According to r2SCAN+rVV10, a gain peak (mostly the umbrella of CH3 bonded to Ga) in the infrared difference spectrum (after less before, reacting groups only, field normal to the surface, 20 cm-1 line width) of the step Hf-O-H* + GaMe3 → Hf-O-GaMe2* + CH4 (earlier: HfCl4 binds at O-H and loses Cl as HCl, then H2O replaces the grafted group's Cl with OH, releasing HCl (three times)) on hydroxylated α-cristobalite SiO2(101) (single silanols, 4.9 OH/nm²) (1.6 nm² cell) (remark: not checked against measurements; the product may have lower forms) has an infrared intensity gained (per cell, as that of one line of the same height) of 7.9 km/mol.